Calculated properties

| Crystal | Space group | Case | Theory | Remark | Transition level ε(+/0) measured from the VBM [eV] | Transition level ε(+/0) measured down from the CBM [eV] | Transition level ε(0/−) measured from the VBM [eV] | Transition level ε(0/−) measured down from the CBM [eV] |
|---|---|---|---|---|---|---|---|---|
| BaSm$_{2}$PtO$_{5}$ | P4/mbm | point defect N$_{O}$, site 8k at 0.36 0.86 0.26 | HSE | 4f levels left out | 0.91 | 2.99 | 1.51 | 2.38 |